First-principles data

| formula | space group | case | theory | remark | result |
|---|---|---|---|---|---|
| La4OPTe2 | P2/m | - | r²SCAN | - | average DOS within approximately ±0.2 eV of the Fermi level 0.442 states/eV per atom; G_VRH 39.27 GPa; isotropic Young's modulus in the Voigt–Reuss–Hill (VRH) scheme 99.47 GPa; Voigt-Reuss-Hill Poisson ratio ν_VRH 0.267; aggregate compressional wave velocity V_P 4.396 km s⁻¹; shear sound speed (polycrystalline) 2.480 km s⁻¹ |
| Ir3Mg4 | R-3m | cell parameters taken from Ir3In4 | GGA-PBEsol | - | average DOS within approximately ±0.2 eV of the Fermi level 1.008 states/eV per atom |
| WRu2Zn | P4/mmm | on the lattice of WCo2Zn | LDA | - | average DOS within approximately ±0.2 eV of the Fermi level 0.853 states/eV per atom; average band velocity magnitude at E_F 5.365 10⁵ m/s |
| Au2In2Sb | P-3m1 | biaxially strained by +2% in the (0001) plane | PBEsol+D3 | - | average DOS within approximately ±0.2 eV of the Fermi level 0.415 states/eV per atom |
| BiLi | P6_3/mmc | - | TPSS | doubtful | average DOS within approximately ±0.2 eV of the Fermi level 0.392 states/eV per atom |
| AgSn2InTe4 | P2/m | -1.5% biaxial strain in the (100) plane | r²SCAN | - | average DOS within approximately ±0.2 eV of the Fermi level 0.402 states/eV per atom; elastic strain energy 2.777 meV per atom; average in-plane stress (tensile positive) -0.977 GPa |
| GaIr3Mg2 | R-3m | - | r²SCAN | - | average DOS within approximately ±0.2 eV of the Fermi level 0.807 states/eV per atom; G_VRH 58.14 GPa; isotropic Young's modulus in the Voigt–Reuss–Hill (VRH) scheme 157.3 GPa; single-crystal elastic constant C11 276.9 GPa; single-crystal elastic constant C12 164.3 GPa; single-crystal elastic constant C13 109.8 GPa |
| Al2Co3Cu3 | Amm2 | biaxially strained by -0.75% in the (001) plane | GGA-PBEsol | - | average DOS within approximately ±0.2 eV of the Fermi level 0.916 states/eV per atom; spin polarization around the Fermi energy -48.54 %; largest on-site spin moment 0.840 Bohr magnetons; elastic strain energy 1.311 meV per atom; average in-plane stress (tensile positive) -2.328 GPa |
| Sc3Pd2Sn4 | P-6 | - | rMS-RPBEl | - | average DOS within approximately ±0.2 eV of the Fermi level 0.695 states/eV per atom |
| Cl2HfI4Zr | C2 | biaxially strained by -2% in the (001) plane | optB88-vdW | doubtful | average DOS within approximately ±0.2 eV of the Fermi level 0.507 states/eV per atom |
| FeLa2OsSi4 | Amm2 | - | GGA-PBEsol | - | average DOS within approximately ±0.2 eV of the Fermi level 0.622 states/eV per atom |
| CoCuInSb | P2/m | - | GGA-PBEsol | - | average DOS within approximately ±0.2 eV of the Fermi level 0.523 states/eV per atom |
| Heusler Co2FeGe | - | biaxially strained by +2% in the (001) plane | mBEEF | - | average DOS within approximately ±0.2 eV of the Fermi level 0.167 states/eV per atom; average band velocity magnitude at E_F 9.140 10⁵ m/s; spin polarization around the Fermi energy 83.88 %; largest on-site spin moment 3.087 Bohr magnetons; elastic strain energy 7.042 meV per atom; average in-plane stress (tensile positive) 5.207 GPa |
| NbF4 | I4/mmm | +3% biaxial strain in the (001) plane, other dimensions held | r²SCAN+D3(BJ) | doubtful: the average over energy may be far from the value at the Fermi level itself, and can even change the other way | average DOS within approximately ±0.2 eV of the Fermi level 0.359 states/eV per atom |
| PtAu2AgIn2 | R3m | at 6 GPa | r²SCAN | - | average DOS within approximately ±0.2 eV of the Fermi level 0.349 states/eV per atom |
| Fe2Pt7 | P-31m | +1.5% uniaxial deformation along [0001] | BEEF-vdW | - | average DOS within approximately ±0.2 eV of the Fermi level 0.893 states/eV per atom; spin polarization around the Fermi energy -27.09 %; largest on-site spin moment 3.109 Bohr magnetons |